{"formula": "TiNbSbO₆", "sg": "P-1", "xc": "HSE06", "calculated minimum direct energy gap [eV]": 3.44, "calculated energy gap including spin-orbit interaction [eV]": 3.44, "calculated minimum direct band gap with spin-orbit coupling [eV]": 3.44}
{"formula": "aluminum selenide", "sg": "I4₁md", "xc": "HSE06", "calculated minimum direct energy gap [eV]": 3.44, "calculated energy gap including spin-orbit interaction [eV]": 3.36, "observed": "Al2Se3 (defect wurtzite, P63mc): band gap = 3.1 eV (300 K)"}
{"formula": "(NH₄)₂Cd₃(SO₄)₃(OH)₂·2H₂O", "sg": "Cmc2₁", "xc": "HSE06", "calculated minimum direct energy gap [eV]": 5.43, "calculated energy gap including spin-orbit interaction [eV]": 5.43}
{"formula": "La₂MnO₅", "sg": "P2₁/c", "xc": "HSE06", "calculated minimum direct energy gap [eV]": 2.80}
{"formula": "Sr₂Cu₂CoO₂S₂", "sg": "I4/mmm", "xc": "GW (G0W0 from r2SCAN)", "calculated minimum direct energy gap [eV]": 2.06, "calculated energy gap including spin-orbit interaction [eV]": 1.85, "VBM quasiparticle weight Z": 0.72, "QP renormalization factor Z_CBM": 0.68}
{"formula": "C₁₀H₁₁AuIN₃", "sg": "P-1", "xc": "r2SCAN+rVV10", "calculated minimum direct energy gap [eV]": 2.62, "calculated energy gap including spin-orbit interaction [eV]": 2.45}
{"formula": "Rb₂TcOCl₅", "sg": "I4mm", "xc": "r2SCAN+rVV10", "calculated minimum direct energy gap [eV]": 0.77}
{"formula": "K₃TmSb₂O₆", "sg": "P-3m1", "xc": "r²SCAN", "remark": "4f levels left out", "calculated minimum direct energy gap [eV]": 3.60, "calculated energy gap including spin-orbit interaction [eV]": 3.12, "calculated minimum direct band gap with spin-orbit coupling [eV]": 3.52}